Within binary-encounter-Bethe (BEB) theory on Hartree-Fock orbitals with an ωB97M-V threshold, gaseous SiH2(iBu) (name: dihydrido(isobutyl)silicon) (remark: not checked against measurements) is found to have an electron-impact ionization rate coefficient (Maxwellian electrons, kT = 2 eV) of 5.3e-16 m³/s, an electron-impact ionization rate coefficient (Maxwellian electrons, kT = 3 eV) of 3.5e-15 m³/s, an electron-impact ionization rate coefficient (Maxwellian electrons, kT = 5 eV) of 2.1e-14 m³/s and an electron-impact ionization rate coefficient (Maxwellian electrons, kT = 10 eV) of 1e-13 m³/s. gaseous GeMe2(CF3) (name: dimethyl(trifluoromethyl)germanium) was studied in binary-encounter-Bethe (BEB) theory on Hartree-Fock orbitals with an ωB97M-V threshold (remark: not checked against measurements), where its electron-impact ionization rate coefficient (Maxwellian electrons, kT = 2 eV) equals 3.1e-16 m³/s, its electron-impact ionization rate coefficient (Maxwellian electrons, kT = 3 eV) equals 2.1e-15 m³/s, its electron-impact ionization rate coefficient (Maxwellian electrons, kT = 5 eV) equals 1.3e-14 m³/s and its electron-impact ionization rate coefficient (Maxwellian electrons, kT = 10 eV) equals 7.5e-14 m³/s. Within binary-encounter-Bethe (BEB) theory on Hartree-Fock orbitals with an ωB97M-V threshold, gaseous WF5(SH) (name: pentafluoro(sulfanyl)tungsten) (remark: not checked against measurements; Hartree-Fock's electronic state may differ from DFT's) is found to have an electron-impact ionization rate coefficient (Maxwellian electrons, kT = 2 eV) of 8.8e-17 m³/s, an electron-impact ionization rate coefficient (Maxwellian electrons, kT = 3 eV) of 8.8e-16 m³/s, an electron-impact ionization rate coefficient (Maxwellian electrons, kT = 5 eV) of 7.3e-15 m³/s and an electron-impact ionization rate coefficient (Maxwellian electrons, kT = 10 eV) of 5e-14 m³/s. Within binary-encounter-Bethe (BEB) theory on Hartree-Fock orbitals with an ωB97M-V threshold, gaseous La(OMe)2 (name: dimethoxolanthanum) (remark: not checked against measurements; Hartree-Fock's electronic state may differ from DFT's) is found to have an electron-impact ionization rate coefficient (Maxwellian electrons, kT = 2 eV) of 5.2e-15 m³/s, an electron-impact ionization rate coefficient (Maxwellian electrons, kT = 3 eV) of 1.6e-14 m³/s, an electron-impact ionization rate coefficient (Maxwellian electrons, kT = 5 eV) of 4.7e-14 m³/s and an electron-impact ionization rate coefficient (Maxwellian electrons, kT = 10 eV) of 1.4e-13 m³/s. Within binary-encounter-Bethe (BEB) theory on Hartree-Fock orbitals with an ωB97M-V threshold, gaseous BCl2(NMe2) (name: dichloro(dimethylamino)borane) (remark: not checked against measurements) is found to have an electron-impact ionization rate coefficient (Maxwellian electrons, kT = 2 eV) of 2.6e-16 m³/s, an electron-impact ionization rate coefficient (Maxwellian electrons, kT = 3 eV) of 2.3e-15 m³/s, an electron-impact ionization rate coefficient (Maxwellian electrons, kT = 5 eV) of 1.7e-14 m³/s and an electron-impact ionization rate coefficient (Maxwellian electrons, kT = 10 eV) of 9.6e-14 m³/s. gaseous C2Cl4 (name: tetrachloroethylene) was studied in binary-encounter-Bethe (BEB) theory on Hartree-Fock orbitals with an ωB97M-V threshold (remark: not checked against measurements), where its electron-impact ionization rate coefficient (Maxwellian electrons, kT = 2 eV) equals 2.9e-16 m³/s, its electron-impact ionization rate coefficient (Maxwellian electrons, kT = 3 eV) equals 2.5e-15 m³/s, its electron-impact ionization rate coefficient (Maxwellian electrons, kT = 5 eV) equals 1.8e-14 m³/s and its electron-impact ionization rate coefficient (Maxwellian electrons, kT = 10 eV) equals 9.8e-14 m³/s. Within binary-encounter-Bethe (BEB) theory on Hartree-Fock orbitals with an ωB97M-V threshold, gaseous EtSH (name: ethanethiol) (remark: not checked against measurements) is found to have an electron-impact ionization rate coefficient (Maxwellian electrons, kT = 2 eV) of 3e-16 m³/s, an electron-impact ionization rate coefficient (Maxwellian electrons, kT = 3 eV) of 2.2e-15 m³/s, an electron-impact ionization rate coefficient (Maxwellian electrons, kT = 5 eV) of 1.4e-14 m³/s and an electron-impact ionization rate coefficient (Maxwellian electrons, kT = 10 eV) of 6.8e-14 m³/s. Within binary-encounter-Bethe (BEB) theory on Hartree-Fock orbitals with an ωB97M-V threshold, gaseous Pt(O2CH) (name: (formato)platinum) (remark: not checked against measurements; its ionization threshold is unsure; Hartree-Fock's electronic state may differ from DFT's) is found to have an electron-impact ionization rate coefficient (Maxwellian electrons, kT = 2 eV) of 2.4e-16 m³/s, an electron-impact ionization rate coefficient (Maxwellian electrons, kT = 3 eV) of 2e-15 m³/s, an electron-impact ionization rate coefficient (Maxwellian electrons, kT = 5 eV) of 1.3e-14 m³/s and an electron-impact ionization rate coefficient (Maxwellian electrons, kT = 10 eV) of 7.1e-14 m³/s. gaseous SbH (name: antimony monohydride) was studied in binary-encounter-Bethe (BEB) theory on Hartree-Fock orbitals with an ωB97M-V threshold (remark: not checked against measurements), where its electron-impact ionization rate coefficient (Maxwellian electrons, kT = 2 eV) equals 6.1e-16 m³/s, its electron-impact ionization rate coefficient (Maxwellian electrons, kT = 3 eV) equals 3.5e-15 m³/s, its electron-impact ionization rate coefficient (Maxwellian electrons, kT = 5 eV) equals 1.6e-14 m³/s and its electron-impact ionization rate coefficient (Maxwellian electrons, kT = 10 eV) equals 6.1e-14 m³/s. gaseous NH2I (name: iodoamine) was studied in binary-encounter-Bethe (BEB) theory on Hartree-Fock orbitals with an ωB97M-V threshold (remark: not checked against measurements), where its electron-impact ionization rate coefficient (Maxwellian electrons, kT = 2 eV) equals 4e-16 m³/s, its electron-impact ionization rate coefficient (Maxwellian electrons, kT = 3 eV) equals 2.7e-15 m³/s, its electron-impact ionization rate coefficient (Maxwellian electrons, kT = 5 eV) equals 1.5e-14 m³/s and its electron-impact ionization rate coefficient (Maxwellian electrons, kT = 10 eV) equals 6.5e-14 m³/s. gaseous Mg(iPr-amd) (name: (N,N'-diisopropylacetamidinato)magnesium) was studied in binary-encounter-Bethe (BEB) theory on Hartree-Fock orbitals with an ωB97M-V threshold (remark: not checked against measurements), where its electron-impact ionization rate coefficient (Maxwellian electrons, kT = 2 eV) equals 2.8e-15 m³/s, its electron-impact ionization rate coefficient (Maxwellian electrons, kT = 3 eV) equals 1.2e-14 m³/s, its electron-impact ionization rate coefficient (Maxwellian electrons, kT = 5 eV) equals 4.9e-14 m³/s and its electron-impact ionization rate coefficient (Maxwellian electrons, kT = 10 eV) equals 2.1e-13 m³/s. gaseous SiF(OEt) (name: ethoxofluorosilicon) was studied in binary-encounter-Bethe (BEB) theory on Hartree-Fock orbitals with an ωB97M-V threshold (remark: not checked against measurements), where its electron-impact ionization rate coefficient (Maxwellian electrons, kT = 2 eV) equals 1.7e-16 m³/s, its electron-impact ionization rate coefficient (Maxwellian electrons, kT = 3 eV) equals 1.5e-15 m³/s, its electron-impact ionization rate coefficient (Maxwellian electrons, kT = 5 eV) equals 1.1e-14 m³/s and its electron-impact ionization rate coefficient (Maxwellian electrons, kT = 10 eV) equals 6.1e-14 m³/s.